First-principles data

r2SCAN run on Ga2PSb (P3m1, trigonal), -0.5% uniaxial strain along [1-100] finished: a = 4.068 Å, lattice parameter c = 6.766 Å, crystallographic density Dx = 4.987 g/cm^3, mean nearest-neighbor separation = 2.440 Å, minimum first-shell distance around P = 2.369 Å, distance from phosphorus to the furthest atom in its first coordination sphere = 2.462 Å
r2SCAN run on Pt3W (P4/mmm, tetragonal) finished: mean atomic volume = 15.3 A^3/atom
HSE06 run on Pd2CaSrSi2 (P4mm, tetragonal) finished: softest optical mode frequency at q = 0 (negative if unstable) = 71.35 cm⁻¹
r2SCAN run on ZnHgMg2Se4 (P3m1, trigonal) finished: directionally averaged hole effective mass (harmonic mean) = 0.332 mₑ
HSE06 run on YLuMg (I4mm, tetragonal) finished: E_f = -0.06 eV/atom
MACE-MPA-0 (machine-learned potential) run on Cu3Au-type InNi3, -2.4% uniaxial strain along [001] (remark: without LO-TO splitting) finished: highest phonon wavenumber at q = 0 (without LO–TO splitting) = 235 cm⁻¹
PBEsol run on GaAl2YN4 (Pmm2, orthorhombic) finished: E_f = -1.13 eV/atom
PBEsol run on Cu2LuLaO2Se2 (P4mm, tetragonal) finished: E_f = -1.98 eV/atom
r2SCAN run on CuAgBa2 (P4/mmm, tetragonal) finished: room-temperature resistivity = 37.3 μΩ-cm
PBEsol run on 4H-Ag (P63/mmc), -1.2% uniaxial strain along [11-20] finished: softest optical mode frequency at q = 0 (negative if unstable) = 51.04 cm⁻¹
PBEsol run on YZrAu2Ge2 (P3m1) finished: density of electronic states g(E) within roughly 0.2 eV on either side of the Fermi level = 0.562 states/eV per atom, arithmetic mean of the Voigt and Reuss shear moduli = 44.68 GPa, Young's modulus (Voigt–Reuss–Hill average) = 118.4 GPa, elastic stiffness c11 = 203.3 GPa, elastic stiffness c12 = 101.2 GPa, elastic stiffness c13 = 91.36 GPa
r2SCAN run on In5As4Sb (I-4, tetragonal), +1.2% shear strain between [001] and [110] finished: softest optical mode frequency at q = 0 (negative if unstable) = 56.66 cm⁻¹
LDA run on Ir2RhP3I5Cl (Cm) finished: mean atomic volume = 23.7 A^3/atom
r2SCAN0 run on V2HfSrO8 (P-3m1, trigonal) finished: calculated minimum direct band gap = 5.910 eV
WC run on LaPdSn (P-62m), +4.5% uniaxial strain along [11-20] finished: density of electronic states g(E) within roughly 0.2 eV on either side of the Fermi level = 0.301 states/eV per atom
PBEsol run on Cu2MgSiS4 (I-42m, tetragonal), +2.25% biaxial strain in the (001) plane (remark: without LO-TO splitting) finished: highest phonon wavenumber at q = 0 (without LO–TO splitting) = 485 cm⁻¹